First-principles data

Ni7Si4 (space group No. 187) was studied in MACE-MPA-0 (machine-learned potential), where its bulk modulus equals 180 GPa.

Within PET-OMAD-S (machine-learned potential), HfTiNbN3 (space group No. 156) is found to have a bulk modulus of 277 GPa.

Li3PSe2S2 (space group No. 42) (1 + 1 superlattice) was studied in PET-OMAD-S (machine-learned potential), where its bulk modulus equals 31 GPa.

AlGaP2 (space group No. 115) (2 + 2 superlattice) was studied in GFN1-xTB (tight binding), where its bulk modulus equals 70 GPa.

Ta2Nb2CN2 (space group Pmm2) (2 + 2 superlattice) was studied in PET-OMat-S (machine-learned potential), where its bulk modulus equals 277 GPa.

Within optB88-vdW, WSeS (space group No. 187) (2 + 2 superlattice) is found to have a bulk modulus of 53 GPa.

Within PET-OMat-S (machine-learned potential), HfTiV2C2N2 (space group No. 123) (1 + 1 superlattice) is found to have a bulk modulus of 265 GPa.

Within PBEsol, In4P2SbAs (space group No. 115) (1 + 1 superlattice) is found to have a bulk modulus of 56 GPa.

Within PBE+D3(BJ), HfSeS (space group No. 164) (2 + 2 superlattice) is found to have a bulk modulus of 39 GPa.

HfZrTi2Ge4 (space group No. 25) (1 + 1 superlattice) was studied in PET-MAD-S 1.6 (machine-learned potential), where its bulk modulus equals 113 GPa.

CoNiGe4 (space group No. 123) was studied in PET-OMat-S (machine-learned potential), where its bulk modulus equals 125 GPa.

Within Stillinger-Weber (force field), HgZnS2 (space group P3m1) is found to have a bulk modulus of 87 GPa.